Calculated properties

Q: What does r2SCAN give for HgMgSi₂P₄ (#82) (at 300 K)?
A: The size of cubic forces relative to harmonic forces in per cent for classical thermal motion is 16, the four-phonon percentage of the total scattering rate of heat-carrying phonons is 16 and the coherence contribution to lattice thermal conductivity in percent is 2.

Task: estimate the r2SCAN+rVV10 result for the barium zinc sulfide BaZnS₂ (#62) (at 300 K).
Answer: size of cubic forces relative to harmonic forces in per cent for classical thermal motion 23, four-phonon percentage of the total scattering rate of heat-carrying phonons 22 and coherence contribution to lattice thermal conductivity in percent 13

Task: estimate the r2SCAN result for AuGeAs (#5) (at 300 K).
Answer: size of cubic forces relative to harmonic forces in per cent for classical thermal motion 15, four-phonon percentage of the total scattering rate of heat-carrying phonons 8 and coherence contribution to lattice thermal conductivity in percent 0.00

Task: estimate the r2SCAN result for the calcium platinum oxide Ca₂Pt₃O₈ (#12) (at 600 K).
Answer: size of cubic forces relative to harmonic forces in per cent for classical thermal motion 19, four-phonon percentage of the total scattering rate of heat-carrying phonons 7 and coherence contribution to lattice thermal conductivity in percent 4

Q: What does r2SCAN give for BaSiN2 (Cmce) (at 300 K)?
A: The size of cubic forces relative to harmonic forces in per cent for classical thermal motion is 13, the four-phonon percentage of the total scattering rate of heat-carrying phonons is 5 and the coherence contribution to lattice thermal conductivity in percent is 3.

Task: estimate the r2SCAN result for Mn₂CoGa intermetallic (#44) (at 600 K).
Answer: size of cubic forces relative to harmonic forces in per cent for classical thermal motion 20, four-phonon percentage of the total scattering rate of heat-carrying phonons 16 and coherence contribution to lattice thermal conductivity in percent 4

Q: What does r2SCAN+rVV10 give for MoW₃Se₄S₄ (#156) (at 600 K)?
A: The size of cubic forces relative to harmonic forces in per cent for classical thermal motion is 17, the four-phonon percentage of the total scattering rate of heat-carrying phonons is 7 and the coherence contribution to lattice thermal conductivity in percent is 0.00.

Q: What does r2SCAN+rVV10 give for the cesium neodymium sulfide CsNdS₂ (#166) (at 300 K)?
A: The size of cubic forces relative to harmonic forces in per cent for classical thermal motion is 22, the four-phonon percentage of the total scattering rate of heat-carrying phonons is 11 and the coherence contribution to lattice thermal conductivity in percent is 2.

Q: What does r2SCAN give for vanadium hemicarbide (V₂C) (#60) (at 300 K)?
A: The size of cubic forces relative to harmonic forces in per cent for classical thermal motion is 12, the four-phonon percentage of the total scattering rate of heat-carrying phonons is 7 and the coherence contribution to lattice thermal conductivity in percent is 0.00.

Task: estimate the r2SCAN result for NdLiGeO₄ (#60) (at 600 K).
Answer: size of cubic forces relative to harmonic forces in per cent for classical thermal motion 22, four-phonon percentage of the total scattering rate of heat-carrying phonons 7 and coherence contribution to lattice thermal conductivity in percent 25

Task: estimate the r2SCAN+rVV10 result for tantalum triselenide (TaSe₃) (#11) (at 600 K).
Answer: size of cubic forces relative to harmonic forces in per cent for classical thermal motion 20, four-phonon percentage of the total scattering rate of heat-carrying phonons 7 and coherence contribution to lattice thermal conductivity in percent 9

Q: What does r2SCAN give for the copper zinc tungsten oxide CuZnW₂O₈ (#1) (at 300 K)?
A: The size of cubic forces relative to harmonic forces in per cent for classical thermal motion is 15, the four-phonon percentage of the total scattering rate of heat-carrying phonons is 9 and the coherence contribution to lattice thermal conductivity in percent is 8.

Q: What does r2SCAN+rVV10 give for AlSiS₃ (#162) (at 600 K)?
A: The size of cubic forces relative to harmonic forces in per cent for classical thermal motion is 20, the four-phonon percentage of the total scattering rate of heat-carrying phonons is 8 and the coherence contribution to lattice thermal conductivity in percent is 7.

Q: What does r2SCAN give for MgCa₂BaSi₂O₈ (#147) (at 600 K)?
A: The size of cubic forces relative to harmonic forces in per cent for classical thermal motion is 20, the four-phonon percentage of the total scattering rate of heat-carrying phonons is 24 and the coherence contribution to lattice thermal conductivity in percent is 33.

Q: What does r2SCAN give for Mg₂Ge₂As₃P (#5) (at 300 K)?
A: The size of cubic forces relative to harmonic forces in per cent for classical thermal motion is 18, the four-phonon percentage of the total scattering rate of heat-carrying phonons is 8 and the coherence contribution to lattice thermal conductivity in percent is 1.

Task: estimate the r2SCAN result for palladium monoselenide (PdSe) (#84) (at 600 K).
Answer: size of cubic forces relative to harmonic forces in per cent for classical thermal motion 24, four-phonon percentage of the total scattering rate of heat-carrying phonons 20 and coherence contribution to lattice thermal conductivity in percent 6